HISS predicts that the (10-10) surface of SrSiV2O8 (P-3) (9.2 Å film) (remark: doubtful: it includes the strain energy of another functional's geometry) has a surface energy of 0.71 J/m².
DFT (r2SCAN) gives neutral interstitial oxygen in B2 Ge1 V5 (I4/mcm, no. 140) (supercell of 32 atoms) a density of states within about 0.4 eV of the Fermi level of 0.421 states/eV per atom.
r²SCAN+rVV10 gives Cu substituting for Ni in Ti2NiB2 (P4/mbm) (1 in 8) a density of states within about 0.4 eV of the Fermi level of 0.573 states/eV per atom.
r²SCAN+D3(BJ) predicts that K3H2F (I4/mmm) has a theoretical widest gap near the Fermi level of 4.425 eV and a theoretical gap between filled and empty levels of 4.425 eV.